{"compound": "H interstitial near the nitrided SiO2/4H-SiC interface on the polar faces", "system": "4.7 Å into the 4H-SiC from interface 2, the C face, (000-1), of 4H-SiC against nitrided SiO2, bonded to 1 C at charge +1, bonded to 4 Si at charge -1", "method": "DFT-r2SCAN", "remark": "one site in one model; a metastable level in HSE06; its depth differs with its charge; the same calculation in HSE06 missed its lab check", "transition level above valence band of 4H-SiC (0/-1) [eV]": 0.91}
{"compound": "3C-SiC", "space_group": "F-43m", "system": "substitutional vanadium impurity at the silicon site, overall spin moment 1 μB when the defect charge is 0, 2 μB when it is -1", "method": "DFT-HSE06", "remark": "from an extrapolated curve; such barriers missed their lab check, and real ones can be far lower", "classical capture barrier from the configuration-coordinate curves (hole capture at charge -1) [eV]": 2.16}
{"compound": "hydroxylated α-quartz SiO2(0001) (9.7 geminal silanols/nm²)", "system": "ordered monolayer of the aminosilane C10H16F9NSi (O-H* + R-SiMe2(NMe2) → O-SiMe2R* + HNMe2, R = 1H,1H,2H,2H-perfluorohexyl)", "method": "BEEF-vdW on rev-vdW-DF2 geometries", "remark": "not checked against measurements; a small difference, which magnifies errors", "reaction energy per added molecule (on going from 1.95 to 2.44 per nm², negative if favourable) [eV]": -0.6, "reaction energy per added molecule (on going from 2.44 to 3.25 per nm², negative if favourable) [eV]": 2.4}
{"compound": "thermal NiCl2·TMEDA/SiH4 ALD process for NiSi on the Ni,Si-terminated (010) face of NiSi, with lattice axes chosen so that b < a < c", "system": "doses: 10 Pa for 2 s then 100 Pa for 10 s, with 5 s purges, tmeda: tetramethylethylenediamine", "method": "a mean-field microkinetic model on optB88-vdW//rev-vdW-DF2 (worse than guessing on published processes)", "remark": "this model missed its lab check; growth from the precursor alone may be false; the model has no sink for the precursor's carbon, so any that stays limits growth; some by-products' volatility is assumed; saturation is unsure, as dense layers rebuild the surface; self-limited growth, off the film's composition; the amount may depend on the film's assumed reach", "net Ni growth per cycle (100 °C) [atoms/nm²]": 20, "net Si growth per cycle (100 °C) [atoms/nm²]": 41, "net Ni growth per cycle (200 °C) [atoms/nm²]": 17, "net Si growth per cycle (200 °C) [atoms/nm²]": 34, "net Ni growth per cycle (300 °C) [atoms/nm²]": 24, "net Si growth per cycle (300 °C) [atoms/nm²]": 49}
{"compound": "the 180° domain wall on (100) in polar orthorhombic (Pca21) Hf0.5Zr0.5O2", "system": "with the tetragonal pattern kept and the polar layers shifted by half a cell, cations ordered in planes that alternate along c", "method": "HSE06 on r²SCAN+rVV10 geometries", "remark": "not checked against measurements; no true barrier, as the top lies below an end in this method", "barrier for the whole wall to move one step (with oxygen staying in its cation tetrahedron) [mJ/m²]": -4.6}
{"compound": "ZnO, layered hexagonal, buckling suppressed by constraint, cation-site dopants Li (8.33%) and Al (8.33%)", "system": "zero pressure, one Zn40Li4Al4O48 SQS", "method": "r²SCAN+rVV10", "remark": "not checked against measurements", "energy relative to the wurtzite phase [meV per formula unit]": 66.2}
{"compound": "pristine ruthenium (0001) substrate", "system": "C atom (bonded to 3 H and N) of intact adsorbed HNEtMe, surface concentration Γ = 0.99 nm⁻²", "method": "PBEsol ΔSCF on r²SCAN+rVV10 geometries", "remark": "its lab check passed, but had no case like this", "core-level C 1s binding energy (from the Fermi level, calibrated to one measured line) [eV]": 285.46}
{"compound": "AlN, layered hexagonal, buckling suppressed by constraint, cation-site dopants Sr (8.33%) and Si (8.33%)", "system": "zero pressure, one Al40Sr4Si4N48 SQS", "method": "r²SCAN+rVV10", "remark": "not checked against measurements", "energy relative to the wurtzite phase [meV per formula unit]": 319.6}
{"compound": "oxygen-vacancy–fluorine complex near the interface of an amorphous HfO2 film on amorphous SiO2", "system": "2.7 Å into the a-HfO2 from interface 1", "method": "DFT-HSE06", "remark": "one site in one model; includes a wider rearrangement of the stack; not checked against measurements", "binding energy (positive if bound) relative to interstitial F 4.7 Å into the amorphous HfO2 (Fermi level at the CBM of amorphous HfO2) [eV]": 0.53}
{"compound": "Al1 As1", "system": "vacancy-beryllium pair (V_As–Be_Al), charge-state-specific ground-state geometry", "method": "DFT-HSE06", "remark": "it may have changed its form; not checked against measurements", "transition level above the valence band top at -2% biaxial strain in the (001) plane in the most favourable orientation (+2/0) [eV]": 0.427, "transition level above the valence band top at -1% strain under uniaxial stress along [110] in the most favourable orientation (+2/0) [eV]": 0.551}
{"compound": "amorphous mixed oxide of indium, gallium and zinc in the atomic proportions 5:1:3", "system": "H atom (of a hydroxyl; nearest O at 1.042 and 1.46 Å; its O has In at 2.12 Å (which has 5 O), In at 2.25 Å (6 O), In at 2.44 Å (6 O)) at interstitial H (charge +1; as a hydroxyl; nearest metals In at 2.6 Å, In at 2.6 Å, In at 2.7 Å, In at 2.7 Å and In at 2.8 Å)", "method": "HSE06 on r²SCAN geometries", "remark": "such values missed their lab check, which had only other elements; a learned potential made the glass", "quadrupole coupling C_Q of ²H [MHz]": 0.111, "field-gradient asymmetry η": 0.11}
{"compound": "Al at the Σ7(321)[-111] symmetric tilt GB in fcc Ir", "system": "occupying Ir lattice sites, 1.21 solutes per nm²", "method": "PBEsol + Landauer transport", "remark": "the same calculation in r2SCAN missed its lab check on pure metals' clean boundaries; may not be converged", "specific resistance added to the clean boundary's [fΩ m²]": 0.021, "specific resistance [fΩ m²]": 0.745, "mean electron reflection probability [%]": 60.1, "Landauer conductance per area [×10¹⁵ S/m²]": 0.8067}
{"compound": "hexagonal N1 Ta1", "space_group": "P-62m", "system": "substitutional palladium impurity at the nitrogen site", "method": "PBEsol on r²SCAN geometries", "remark": "not checked against measurements; may not be converged with the cell's size", "solution energy (against bulk Pd and N2) [eV]": 7.93}
{"compound": "bare Al(111)", "system": "ordered monolayer of the phosphonic acid C18H39O3P (R-PO(OH)2 → RPO3* + H2, R = octadecyl), 4.15 molecules per nm², 2 per cell", "method": "optB88-vdW on rev-vdW-DF2 geometries", "remark": "not checked against measurements; a thicker slab binds a little more weakly", "reaction energy per molecule (from the uncoated surface and the gas, negative if favourable) [eV]": -5.49}
{"compound": "cubic Al2 Au1", "space_group": "Fm-3m", "system": "nickel diffusing by the vacancy mechanism, replacing aluminum, with an aluminum-site vacancy as its partner", "method": "RPBE on r²SCAN geometries", "remark": "not checked against measurements; an upper bound; activation energies built on it missed their lab check", "migration barrier (in all three dimensions) [eV]": 0.87, "top of the highest hop in which the guest moves (above the lowest guest-vacancy pair) [eV]": 0.86}
{"compound": "amorphous Ga-Zn oxide (Ga:Zn = 2:1)", "system": "Zn atom (bonded to 4 O at 1.94 to 2.10 Å), defect-free, quenched sample 5", "method": "DFT-r2SCAN", "remark": "such values missed their lab check; a learned potential made the glass", "quadrupole coupling C_Q of ⁶⁷Zn [MHz]": 34.1, "field-gradient asymmetry η": 0.46}
{"compound": "monoclinic HfO2(-111), OH-terminated with 2.3 terminal and 2.3 bridging groups per nm², where F substitutes for OH at 4.6 per nm²", "system": "recoil ejection of Hf from the surface, kick along the outward normal to the Hf atom, which has 5 Hf-O and 2 Hf-F bonds to the surface and lies 1.19 Å below the highest atom, 1.31 nm² cell at 0 K, one trajectory after a recoil of 22.85 eV, the departing fragment being the kicked atoms with any ligands that hung on them, less any that have broken away", "method": "r²SCAN molecular dynamics", "rise of the departing fragment (at 10.35 fs) [Å]": 0.51, "rise of the departing fragment (at 22.14 fs) [Å]": 1.04, "rise of the departing fragment (at 35.44 fs) [Å]": 1.57, "rise of the departing fragment (at 48.32 fs) [Å]": 2.02, "rise of the departing fragment (at 67.9 fs) [Å]": 2.54, "rise of the departing fragment (at 95.57 fs) [Å]": 3.02}
{"compound": "trigonal YOF", "system": "substitutional rhenium impurity at the yttrium site", "method": "DFT-HSE06", "distance from the Re atom to its nearest neighbour, O (charge -2) [Å]": 1.99, "displacement of the Re atom from the lattice site (charge -2) [Å]": 1.13, "distance from the Re atom to its nearest neighbour, O (charge -3) [Å]": 2.06, "displacement of the Re atom from the lattice site (charge -3) [Å]": 1.22, "distance from the Re atom to its nearest neighbour, O (charge -4) [Å]": 2.13, "displacement of the Re atom from the lattice site (charge -4) [Å]": 1.34}
{"compound": "MgAl2O4 spinel", "space_group": "Fd-3m", "system": "ruthenium in an interstitial position", "method": "DFT-r2SCAN", "remark": "the guest may have taken a host atom's site", "distance from the Ru atom to its nearest neighbour, O (charge +4) [Å]": 1.96}
{"compound": "the reaction CoH(PF3)4* → CoH(PF3)3* + PF3* on Co/Si-terminated CoSi(100) precovered with 3.8 I per nm²", "system": "1.56 nm² cell", "method": "RPBE//rev-vdW-DF2", "remark": "the search may have missed a lower arrangement of the layer; the reactant is unbound in this method, so this means little", "activation barrier from the adsorbed reactant [eV]": 2.60}
{"compound": "polar orthorhombic (Pca21) HfO2 with Sc on 6.25% of the cation sites and W on 3.12% of the cation sites", "system": "stress-free, one quasi-random Hf29Sc2WO64 cell, uniform polarization reversal with oxygen crossing the cation planes, through Pbcm", "method": "DFT-PBEsol", "remark": "not checked against measurements", "switching barrier [meV per formula unit]": 165.9, "energy of the reversed state relative to the start, with the dopants left in place [meV per formula unit]": 1.4, "spontaneous polarization (half the charge switched along c) [μC/cm²]": 68.4}
{"compound": "hexagonal Al1 N1", "space_group": "P6_3mc", "system": "substitutional Ca on the Al site at a pure-edge threading dislocation (b = a), Burgers vector 1/3⟨11-20⟩, line along [0001], glide plane (1-100), core structure: 4 ring, one defect per 10.0 Å of line", "method": "dielectric-dependent r²SCAN hybrid on r²SCAN geometries", "remark": "the same calculation in r2SCAN missed its lab check in Si; the clean core has a lower form, which was corrected for", "binding energy to the dislocation (positive if they attract, charge -1) [eV]": 3.94}
{"compound": "amorphous mixed oxide of indium, gallium and zinc in the atomic proportions 1:3:2", "system": "Ga atom (bonded to 4 O; 3.52 Å from the defect) at interstitial H (charge -1; as H on metal; nearest metals Ga at 1.8 Å, Zn at 1.8 Å, Zn at 2.8 Å, In at 2.9 Å and Ga at 3.1 Å)", "method": "LAK on r²SCAN geometries", "remark": "such values missed their lab check; a learned potential made the glass; usually not the lowest form at this charge", "quadrupole coupling C_Q of ⁷¹Ga [MHz]": -13.3}
{"compound": "pristine molybdenum (110) substrate", "system": "Ti atom (in C4H12N2Ti; bonded to 2 N, and to 2 Mo of the surface) of the adsorbed product of the step Ti(NMe2)3* → Ti(NMe2)2* + NMe2* (earlier: Ti(NMe2)4 dissociates at its bond to NMe2), surface concentration Γ = 0.89 nm⁻²", "method": "RPBE ΔSCF on r²SCAN+rVV10 geometries", "remark": "not checked against measurements; the product may have lower forms; less sure for a transition metal in a compound", "core-level Ti 2p3/2 binding-energy shift (relative to Ti bonded to 4 N in gaseous Ti(NMe2)4, after adding the adsorbate-free surface's work function) [eV]": -1.98}